Computed values

crystal, symmetry, case, functional, remark, γ_surf [J m-2]
sodium beryllium nitride (NaBeN), "Cmce, no. 64", (100) surface, r2SCAN meta-GGA, -, 0.35
SrCuInS3, Cmcm, (132) surface, r2SCAN+rVV10, -, 0.64
Zn₂GaPN₄ (101), "I4̄, no. 82", -, r2SCAN meta-GGA, may be polar, 2.32
cesium bismuth indium sulfide (Cs₂BiInS₄), "P2/c, no. 13", (011) surface, r2SCAN+rVV10, -, 0.32
CaLa₂SiO₆ (110), "Cmc2₁, no. 36", -, r2SCAN meta-GGA, -, 0.79
intermetallic TaIr₈ (110), "I4/mmm, no. 139", -, r2SCAN meta-GGA, -, 2.99
Ga11AlO18, Cm, (010) surface, r2SCAN+rVV10, -, 1.99
strontium zirconium oxide (Sr₄Zr₄O₁₁), "Pm, no. 6", (101) surface, r2SCAN meta-GGA, may be polar, 1.20
MgZn2Be2Te5, I-4m2, (101) surface, r2SCAN meta-GGA, -, 0.37
Pt4AgAu, Cm, (001) surface, r2SCAN meta-GGA, -, 1.10
tantalum cobalt nitride (Ta₄Co₂N), "Fd3̄m, no. 227", (311) surface, r2SCAN meta-GGA, -, 3.07
cadmium aluminum tin oxide (CdAl₁₂Sn₅O₂₄), "Pm, no. 6", (100) surface, r2SCAN meta-GGA, may be polar, 1.00